[r²SCAN] RbNaTeCl6 (space group P312), -3.6% uniaxial strain along [1-100] (remark: without LO-TO splitting): highest Γ-point phonon frequency = 278 1/cm
[r²SCAN] phi-In₂Ag, ε_biax = -3% in the (001) plane: lowest zone-centre optic mode frequency (negative when imaginary) = 45.79 1/cm
[GGA-PBEsol] Ti4Ru (space group I4/m): DOS within ~0.2 eV of E_F = 1.324 states/eV per atom
[GGA-PBEsol] Sn₇Si₉ (space group R3m): ΔE_f = 0.17 eV/atom